[r2SCAN linear response, Monte Carlo] FeCoNi2 in P4/mmm, transition: Curie: Curie temperature by linear response = 1890 K
[r2SCAN linear response, Monte Carlo] Ti2CoCu in Fm-3m, transition: Curie: Curie temperature by linear response = 454 K